Within LDA, ordered Mn3Al9.5Ga0.5 (space group Cm) is found to have a density of states N(E) averaged over approximately EF ± 0.4 eV of 0.536 states/eV per atom, a spin polarization near EF of -2.33 % and a maximum local spin moment of 1.579 Bohr magnetons.

Within r2SCAN, the (010) facet of GeSiC (space group Cm) (9.9 Å film) is found to have a mean NN distance of 1.794 Å and a minimum distance between any two atoms of 1.378 Å.

Cd substituting for Sb in Hf2Ti2BiSb (space group I4mm) (1 in 5) was studied in r2SCAN, where its substitution energy E_sub equals 2.03 eV.

Within N12, a bismuth dopant on a selenium site (Bi_Se) in a sheet of ordered MoS0.5Se0.5Te (1 in 6) (remark: doubtful) is found to have a work function Φ of 4.75 eV.

An iron dopant on a vanadium site (Fe_V) in Zr2TiVN4 (space group R3m) (1 in 4) was studied in r²SCAN+rVV10, where its spin polarization near EF equals 13.54 %, its total spin magnetic moment of the cell equals 8.793 Bohr magnetons and its maximum local spin moment equals 3.416 Bohr magnetons.

The neutral lithium interstitial (Li_i) in TiTaV2O6 (space group R3) (40-atom cell, from the pure elements) was studied in r²SCAN+rVV10, where its defect formation enthalpy ΔHf equals -0.38 eV.

Within optB88-vdW, a zinc dopant on a copper site (Zn_Cu) in Ba2Cu2Cd2S5 (space group C2/m) (1 in 6) (remark: doubtful: it includes the strain energy of another functional's geometry) is found to have a substitution energy E_sub of 0.30 eV.

Rb on the K site in TaHfK2O6 (space group Fm-3m) (1 out of 8) was studied in r2SCAN, where its density of states N(E) averaged over approximately EF ± 0.4 eV equals 0.493 states/eV per atom.

Within PBEsol, neutral antisite manganese on the iron sublattice (Mn_Fe) in Hf2Mn3Fe (space group R-3m) (24-atom cell) (remark: doubtful: the average over energy may be far from the value at the Fermi level itself, and can even change the other way) is found to have a density of states N(E) averaged over approximately EF ± 0.4 eV of 1.111 states/eV per atom.

The (001) surface of Ti4O5 (space group I4/m) (8.3 Å film) was studied in MS0 (remark: doubtful: it includes the strain energy of another functional's geometry), where its surface energy σ equals 0.92 J/m2.

A tellurium dopant on a selenium site (Te_Se) in Bi3SeS3 (space group P21/m) (1 in 4) was studied in r2SCAN, where its density of states N(E) averaged over approximately EF ± 0.4 eV equals 0.238 states/eV per atom.

Within r2SCAN, a thin (010)-oriented layer of TiPt2 (about 8 Å thick, with Ni for the outermost Pt) is found to have a magnetic moment per atom of 0.38 μB per atom.